At the HSE06 hybrid DFT level, WMoPAs3 (Cm) shows a volume of 16.0 Å³ per atom. According to DFT (PBEsol), MgCd3STe3 (R3m) has a mean electron mass of 0.09 electron masses. At the HSE06 hybrid DFT level, MnAg5 (Cmmm) shows a net moment of 0.77 μB per atom. At the r2SCAN meta-GGA level, Bi8Te3 (R-3m) ((0001) plane strained biaxially by -0.5%) shows a calculated band gap of 0.00 eV. At the r2SCAN+D3(BJ) level, C8H9NSe (P-1) shows a lowest optical phonon at the zone centre (negative if imaginary) of 47.29 cm⁻¹. At the PET-OMat-S (machine-learned potential) level, Ni6Cu5Al (Immm) (uniaxial strain ε = +1% along [010]) shows an energy relative to the unstrained cell of 0.219 meV/atom and a uniaxial stress, positive in tension of 0.658 GPa. At the DFT (PBEsol) level, TaWCr2C4 (C2/m) (keeping the TaWV2C4 lattice) shows a net moment of 0.36 μB per atom. According to r2SCAN meta-GGA, SrAu2 (P6/mmm) (remark: doubtful) has a density of 10.44 g/cm³.